{"formula": "manganese iron cobalt boride MnFe2CoB2", "sg": "Cm, No. 8", "case": "-0.8% biaxial strain in the (001) plane", "xc": "r²SCAN", "density of states within about 0.2 eV of the Fermi energy [states/eV per atom]": 0.527, "spin polarization around the Fermi energy [%]": -51.22, "maximum site-projected spin moment [Bohr magnetons]": 2.805}